{"formula": "step with initial state cyclo[C(CC)CCCCHCH]* and final state CCHCHC(CC)CC* on Ru (10-11)", "xc": "harmonic transition-state theory on rev-vdW-DF2", "remark": "this method missed its lab check on barriers", "log10 of the forward rate constant in s⁻¹ (200 °C)": 5.7, "log10 of the forward rate constant in s⁻¹ (300 °C)": 7.0, "log10 of the forward rate constant in s⁻¹ (400 °C)": 8.0, "log10 of the backward rate constant in s⁻¹ (300 °C)": -0.7}
{"formula": "bond-breaking step MoO2Br2* → MoO2Br* + bromine adatom on molybdenum (110) with a preadsorbed CH3 density of 7.1 nm⁻²", "case": "surface cell area 1.12 nm²", "xc": "harmonic transition-state theory on r2SCAN+rVV10//rev-vdW-DF2", "remark": "the same calculation in rev-vdW-DF2 missed its lab check on clean surfaces' barriers; only an estimate, as no saddle converged; may be too fast, as any rise to the separated fragments isn't counted", "log10 of the forward rate constant in s⁻¹ (200 °C)": 5.3, "log10 of the forward rate constant in s⁻¹ (300 °C)": 6.5, "log10 of the forward rate constant in s⁻¹ (400 °C)": 7.4, "log10 of the reaction probability per collision from the gas (300 °C, if the layer doesn't block it)": 0.0}
{"formula": "scission of surface-bound AlH(CH3)2Br into surface-bound AlH(CH3)Br and CH3 on the Al/Sc termination of Al3Sc(111)", "xc": "harmonic transition-state theory on optB88-vdW//rev-vdW-DF2", "remark": "the same calculation in rev-vdW-DF2 missed its lab check on barriers; only an estimate, as no saddle converged; further bonds break past the saddle", "log10 of the forward rate constant in s⁻¹ (200 °C)": 1.0, "log10 of the forward rate constant in s⁻¹ (300 °C)": 3.0, "log10 of the forward rate constant in s⁻¹ (400 °C)": 4.3, "log10 of the backward rate constant in s⁻¹ (300 °C, per site at unit coverages)": 3.8}
{"formula": "CH2C* → CH2* + C* on Al/Rh-terminated RhAl(110)", "xc": "harmonic transition-state theory on rev-vdW-DF2", "remark": "this method missed its lab check on barriers", "log10 of the forward rate constant in s⁻¹ (200 °C)": -9.7, "log10 of the forward rate constant in s⁻¹ (300 °C)": -5.7, "log10 of the forward rate constant in s⁻¹ (400 °C)": -2.9, "log10 of the backward rate constant in s⁻¹ (300 °C, per site at unit coverages)": 6.5}